Ge₃Si [P4̄m2] | r²SCAN | formation enthalpy 0.0 eV/atom
ZnMgSSe [Pmm2] | GGA-PBE | atomic volume 23 Å3/atom
MgCdO₂ [P3m1] | GGA-PBE (remark: doubtful) | average ε_∞ 4.584 | orientationally averaged refractive index in the long-wavelength limit 2.141
CaCu5-type Co₅Y, biaxial ε_∥ = -1.5%, (0001) plane | SevenNet-l3i5 (machine-learned potential) | strain-induced change in total energy 4.131 meV atom⁻¹ | ⟨σ_∥⟩ (tension positive) -3.266 GPa
Ga₂PAs [Cm] | AM05 | atomic volume 22 Å3/atom
Hf3Nb2CN4 [R-3m] | PET-OMAD-S (machine-learned potential) (remark: without LO-TO splitting) | highest phonon wavenumber at q = 0 (without LO–TO splitting) 663 cm⁻¹
SnZrBa₆O₂ [P4/mmm], uniaxial [001] strain of +3%, laterally clamped | r²SCAN | density of states within about 0.2 eV of the Fermi energy 1.176 states/eV per atom
Na2Cu2WO6 [C2/m] | GGA-PBEsol (remark: doubtful) | electron effective mass 5.34 mₑ
bcc Fe [Im-3m] | optB86b-vdW | net magnetization 2.1 μB/atom [measured: saturation moment per atom 2.22 μB (from saturation magnetisation)]
MoTaS₄ [P6̄m2], biaxial ε_∥ = +3%, (0001) plane | PBE+D3(BJ) | strain perpendicular to the (0001) plane -0.697 %
GaInNSb [R3m], ε_biax = +2.4% in the (0001) plane, all other strains zero | GGA-PBE | calculated E_gap 0.0 eV
Pt₅La [P6/mmm], uniaxial [11̄00] strain of -1.6% | PET-OMAD-S (machine-learned potential) | strain-induced change in total energy 2.523 meV atom⁻¹ | uniaxial stress σ (positive in tension) -2.860 GPa
Ti3Mo3Al2C4 [P3m1], +1% biaxial strain in the (10-10) plane | GGA-PBEsol | density of states within about 0.4 eV of the Fermi energy 0.446 states/eV per atom
TiHfS₄ [P3̄m1] | r2SCAN+D3(BJ) | atomic volume 21 Å3/atom
Fe₂Cs₄S₅ [Cm] | GGA-PBEsol (remark: not the ground state) | atomic volume 37 Å3/atom
HfSSe [C2/m], shear strain of +1.2% between the [010] and [100] directions | PBE+D3(BJ) | min. optical phonon freq. at Γ (imag. as negative) 55.19 cm⁻¹